compound & system & method & remark & lower limit of log10 of the uptake rate on TiN(100) over that on SiO2 (250 °C) & lower limit of log10 of the uptake rate on TiN(100) over that on SiO2 (400 °C) & lower limit of log10 of the uptake rate on TiN(100) over that on SiO2 (550 °C) & upper limit of log10 of the uptake rate on TiN(100) over that on SiO2 (250 °C) & upper limit of log10 of the uptake rate on TiN(100) over that on SiO2 (400 °C) & upper limit of log10 of the uptake rate on TiN(100) over that on SiO2 (550 °C) \\
\hline
bare TiN(100) vs. a-SiO$_2$, σ(OH) = 4.1 nm⁻² & initial uptake of MoO2Br2 after the inhibitor aniline (100 Pa; a layer with a one-molecule gap in each cell wherever it stays), precursor at 10 Pa & transition-state theory on r²SCAN+rVV10 (no better than guessing on published processes) & this method missed its lab check on sticking probabilities; first steps on ideal surfaces, not a film's selectivity; one patch of a glass that a learned potential made; the limits are for a further step that takes 1 s or no time; the slab has a lower form; this approach missed its lab check on selectivity; uptake on TiN(100) may be too high & 2.2 & 2.8 & 3.2 & 4.6 & 4.7 & 4.7 \\